formula & space group & theory & result \\
\hline
SiSeS(101) surface & No. 24 & r²SCAN+rVV10 & surface energy γ 0.80 J m⁻² \\
sodium hexachlorotitanate & No. 162 & r²SCAN+rVV10 & mean atomic volume 24.8 Å³ per atom \\
tetragonal barium tungstate & - & r2SCAN & STH binding energy 0.70 eV; separation between the STH level and the top of the valence band 2.39 eV \\
Zr$_{3}$Cu$_{4}$Si$_{4}$(121) surface & No. 71 & r2SCAN & adsorption energy of intact CH$_{4}$ (r²SCAN) -0.27 eV \\